Compound  Space group  Theory  Result
beta-MoGe2  I4/mmm  r2SCAN  S11 + S12 at 0 K 2.53 1/TPa; S13 at 0 K -0.58 1/TPa; S33 at 0 K 3.04 1/TPa
Mn3Pt  P-4m2  r2SCAN  S11 + S12 at 0 K 4.86 1/TPa; S13 at 0 K -2.20 1/TPa; S33 at 0 K 7.40 1/TPa
tetragonal CrB  -  r2SCAN  S11 + S12 at 0 K 1.80 1/TPa; S13 at 0 K -0.33 1/TPa; S33 at 0 K 1.76 1/TPa
Sc2IrO6  P42/mnm  r2SCAN  S11 + S12 at 0 K 3.13 1/TPa; S13 at 0 K -1.10 1/TPa; S33 at 0 K 3.44 1/TPa
ortho-II Ba4Y2Cu6O13  -  r2SCAN  S11 at 0 K 5.61 1/TPa; S22 at 0 K 5.95 1/TPa; S33 at 0 K 8.92 1/TPa; S12 at 0 K -2.40 1/TPa; S13 at 0 K -1.33 1/TPa; S23 at 0 K -1.39 1/TPa
C49-TiSi2  -  r2SCAN  S11 at 0 K 4.15 1/TPa; S22 at 0 K 5.68 1/TPa; S33 at 0 K 3.61 1/TPa; S12 at 0 K -0.94 1/TPa; S13 at 0 K -1.13 1/TPa; S23 at 0 K -0.71 1/TPa
RuB  P-6m2  r2SCAN  S11 + S12 at 0 K 1.52 1/TPa; S13 at 0 K -0.34 1/TPa; S33 at 0 K 1.50 1/TPa
SiO2  C2221  r2SCAN  S11 at 0 K 18.0 1/TPa; S22 at 0 K 13.6 1/TPa; S33 at 0 K 17.9 1/TPa; S12 at 0 K -0.67 1/TPa; S13 at 0 K 7.14 1/TPa; S23 at 0 K -4.86 1/TPa
ZnSe2O5  Pbcn  r2SCAN  S11 at 0 K 12.9 1/TPa; S22 at 0 K 11.8 1/TPa; S33 at 0 K 20.1 1/TPa; S12 at 0 K -2.32 1/TPa; S13 at 0 K -6.30 1/TPa; S23 at 0 K -6.29 1/TPa
hexagonal SrAl2O4  P63  r2SCAN  S11 + S12 at 0 K 4.82 1/TPa; S13 at 0 K -1.62 1/TPa; S33 at 0 K 8.65 1/TPa
orthorhombic ZnTa2O6  -  r2SCAN  S11 at 0 K 5.88 1/TPa; S22 at 0 K 5.80 1/TPa; S33 at 0 K 5.08 1/TPa; S12 at 0 K -1.74 1/TPa; S13 at 0 K -2.14 1/TPa; S23 at 0 K -1.67 1/TPa
Hf3Ni2Si3  Cmcm  r2SCAN  S11 at 0 K 4.78 1/TPa; S22 at 0 K 5.88 1/TPa; S33 at 0 K 3.87 1/TPa; S12 at 0 K -2.43 1/TPa; S13 at 0 K -0.49 1/TPa; S23 at 0 K -1.49 1/TPa